Ag3Cd3Ga11Te20 (R3, no. 146) was studied in Boltzmann equation in r2SCAN+rVV10, where its proportion of κ_lat due to interband phonon tunnelling at 300 K (r2SCAN with vdW interactions) equals 11 %, its lattice thermal conductivity anisotropy ratio κ_max/κ_min at 300 K (BTE, r2SCAN) equals 1.07, its minimum principal component of κ_ph(300 K) from the BTE at the r²SCAN level equals 0.93 W/mK, its average frequency-normalised phonon broadening at 300 K from r2SCAN including dispersion interactions equals 2.4 % and its mean κ_lat at T = 300 K obtained by solving the phonon Boltzmann equation with r2SCAN force constants equals 0.95 W/mK.

Within Boltzmann equation in r2SCAN+rVV10, Rb2CuPd2S4 (Fmmm, no. 69) is found to have a proportion of κ_lat due to interband phonon tunnelling at 300 K (r2SCAN with vdW interactions) of 6.00 % and an average frequency-normalised phonon broadening at 300 K from r2SCAN including dispersion interactions of 2.8 %.